{"compound": "C12H14Br2CdN2", "space_group": "P21/c", "method": "r²SCAN+rVV10", "density of states effective mass for electrons [m_e]": 4.8, "effective density of states for electrons at T = 300 K [cm^-3]": 2.7e+20, "energy separation between the two lowest conduction bands [eV]": 0.00, "hole mass [m_e]": 1.3, "DOS effective mass m*_DOS (holes) [m_e]": 4.6, "effective DOS N_v (T = 300 K) [cm^-3]": 2.5e+20}
{"compound": "La2SiCl2", "space_group": "R-3m", "method": "r²SCAN+rVV10", "CBM effective mass [m_e]": 0.43}
{"compound": "TlOsO4", "space_group": "I41/a", "method": "r²SCAN", "free-carrier plasma frequency [eV]": 0.26, "root-mean-square Fermi velocity [×10⁵ m/s]": 0.97, "bulk resistivity × electron mean free path [×10⁻¹⁶ Ω m²]": 778}
{"compound": "Mo2FePt", "space_group": "P4/mmm", "method": "r²SCAN", "calculated E_g (with SOC) [eV]": 0.00}
{"compound": "Ba3NbO6", "space_group": "P1", "method": "r²SCAN", "CBM effective mass [m_e]": 8.30}
{"compound": "Mg4GaSi3", "space_group": "Pmm2", "method": "r²SCAN", "small-sphere absorption in water over the 400–700 nm range [μm²/μm³]": 7.1, "small-sphere absorption in water over the 700–1350 nm range [μm²/μm³]": 8.3}
{"compound": "alluaudite-type AgMn3(H2AsO4)(AsO4)2", "method": "r²SCAN+U", "density of states effective mass for electrons [m_e]": 0.41, "effective density of states for electrons at T = 300 K [cm^-3]": 6.5e+18, "energy of the next same-spin conduction band above the lowest conduction band [eV]": 1.93, "hole mass [m_e]": 4.5, "DOS effective mass m*_DOS (holes) [m_e]": 5.6, "effective DOS N_v (T = 300 K) [cm^-3]": 3.3e+20}
{"compound": "LiPdInF6", "space_group": "P42nm", "method": "r²SCAN", "mean atomic spin moment of palladium including its induced spin density [μ_B]": 2}
{"compound": "CaMnIrGe2", "space_group": "I-4m2", "method": "r²SCAN", "ΔE_f [eV/atom]": -0.62}
{"compound": "YPtZn3", "space_group": "Cmcm", "method": "r²SCAN", "distance between the nearest platinum and zinc atoms [Å]": 2.50, "closest Zn–Zn contact distance [Å]": 2.53, "distance between the nearest yttrium and platinum atoms [Å]": 3.02}
{"compound": "K2Na2CeO4", "space_group": "C2/m", "method": "r²SCAN shifted to the HSE06 gap", "n at 589 nm along the indicatrix axis 26° from the crystallographic c axis": 1.75, "n_b(589 nm)": 1.83, "n(589 nm) at 63° from the a axis": 1.90}
{"compound": "ScCr2B6", "space_group": "Immm", "method": "r²SCAN", "volume [Å3/atom]": 8.8}
{"compound": "CsKV2Cl8", "space_group": "R-3", "method": "r²SCAN+U+rVV10", "energy above the convex hull [meV per atom]": 86, "theoretical density [g/cm3]": 2.53}
{"compound": "YNbPd2Sn2", "space_group": "Pmn21", "method": "HSE06", "calculated minimum direct energy gap [eV]": 0.70, "calculated E_g (with SOC) [eV]": 0.54, "calculated direct band gap with SOC [eV]": 0.69}
{"compound": "Rb2CrI5", "space_group": "Cm", "method": "r²SCAN+U+rVV10", "separation of the two highest valence bands in the VBM spin channel [eV]": 0.00}
{"compound": "Cs5Au4Cl", "space_group": "Immm", "method": "r²SCAN", "per-atom electron population of the occupied Cs(5p) states": 6.0, "centre of gravity of the occupied Cs 5p states with respect to the top of the valence band [eV]": -7.72, "per-atom electron population of the occupied Au(5d) states": 10, "centre of gravity of the occupied Au 5d states with respect to the top of the valence band [eV]": -1.36, "per-atom electron population of the occupied Cl(3p) states": 5.8, "centre of gravity of the occupied Cl 3p states with respect to the top of the valence band [eV]": -1.95}
{"compound": "Sc5SbTe4", "space_group": "Immm", "method": "r²SCAN+rVV10", "density of states at the Fermi level [per eV per atom]": 0.66}
{"compound": "Ca2Pt2Zn3Ga", "space_group": "Cm", "method": "r²SCAN", "small-sphere absorption in water over the 400–700 nm range [μm²/μm³]": 23, "small-sphere absorption in water over the 700–1350 nm range [μm²/μm³]": 4.6}
{"compound": "KLi2AcCl6", "space_group": "R3", "method": "r²SCAN+rVV10", "per-atom electron population of the occupied K(3p) states": 6.0, "centre of gravity of the occupied K 3p states with respect to the top of the valence band [eV]": -11.08, "per-atom electron population of the occupied Ac(6d) states": 1.5, "per-atom electron population of the occupied Ac(5f) states": 0.4, "centre of gravity of the occupied Ac 5f states with respect to the top of the valence band [eV]": -1.33, "per-atom electron population of the occupied Cl(3p) states": 5.6}
{"compound": "Cs2BaPu2O7", "space_group": "I4/mmm", "method": "r²SCAN+U", "volume [Å3/atom]": 18.8}
{"compound": "BaSrAs", "space_group": "P3m1", "method": "r²SCAN+rVV10", "average Ba Bader charge [e]": 1.06, "average Sr Bader charge [e]": 0.97, "average As Bader charge [e]": -2.02}
{"compound": "BaPdAuIn2", "space_group": "P4/nmm", "method": "r²SCAN", "distance between the nearest palladium and indium atoms [Å]": 2.69, "distance between the nearest gold and indium atoms [Å]": 2.79, "distance between the nearest barium and palladium atoms [Å]": 3.56}
{"compound": "HfVCr", "space_group": "Imma", "method": "r²SCAN", "electronic density of states N(E_F) with SO coupling [per eV per atom]": 1.37, "cohesive energy including spin-orbit coupling [eV/atom]": 4.69}
{"compound": "HfCoP", "space_group": "P21/m", "method": "r²SCAN", "free-carrier plasma frequency [eV]": 1.89, "root-mean-square Fermi velocity [×10⁵ m/s]": 2.43, "bulk resistivity × electron mean free path [×10⁻¹⁶ Ω m²]": 35.6, "lowest Drude plasma frequency [eV]": 1.51, "largest principal plasma frequency [eV]": 2.48, "ρλ product along the best axis [×10⁻¹⁶ Ω m²]": 22.6}
{"compound": "Rb2HfS3", "space_group": "Cmcm", "method": "r²SCAN+rVV10 shifted to the HSE06 gap", "threshold energy for direct absorption of 1 per micrometer [eV]": 2.86, "calculated absorption onset relative to the band gap [eV]": 0.03, "threshold energy for direct absorption of 10 per micrometer [eV]": 3.06, "α_dir(589 nm) [per μm]": 0.00, "limiting efficiency of a 0.5-micrometre-thick solar cell based on the direct absorption spectrum [%]": 6.2}
{"compound": "NH4Fe(HCO2)Cl2", "space_group": "C2/c", "method": "r²SCAN+U+rVV10", "mean atomic spin moment of iron including its induced spin density [μ_B]": 4}
{"compound": "BiNi2FeO6", "space_group": "R3", "method": "r²SCAN+U", "per-atom electron population of the occupied Fe(3d) states": 5.6, "centre of gravity of the occupied Fe 3d states with respect to the top of the valence band [eV]": -5.95, "per-atom electron population of the occupied O(2p) states": 5.1, "centre of gravity of the occupied O 2p states with respect to the top of the valence band [eV]": -3.00}
{"compound": "K3CeP2S8", "space_group": "P21/c", "method": "HSE06", "calculated minimum direct energy gap [eV]": 3.45}
{"compound": "MgRuSi", "space_group": "P4/nmm", "method": "r²SCAN", "avg. Im ε_inter for λ from 800 to 2500 nm": 16}
{"compound": "Rb12O5F2", "space_group": "C2/m", "method": "r²SCAN+rVV10", "energy above the convex hull [meV per atom]": 54, "energy of cohesion [eV/atom]": 2.81, "theoretical density [g/cm3]": 3.91}
{"compound": "Mg3IrAl3Si2", "space_group": "P-62m", "method": "r²SCAN", "distance between the nearest aluminum and silicon atoms [Å]": 2.57, "distance between the nearest iridium and aluminum atoms [Å]": 2.57, "distance between the nearest magnesium and iridium atoms [Å]": 2.70}
{"compound": "Sr2AlUS6", "space_group": "P21/c", "method": "r²SCAN", "per-atom electron population of the occupied Al(3p) states": 1.7, "per-atom electron population of the occupied U(6d) states": 2.8, "per-atom electron population of the occupied U(5f) states": 2.9, "centre of gravity of the occupied U 5f states with respect to the top of the valence band [eV]": -0.85, "per-atom electron population of the occupied S(3p) states": 4.8, "centre of gravity of the occupied S 3p states with respect to the top of the valence band [eV]": -1.99}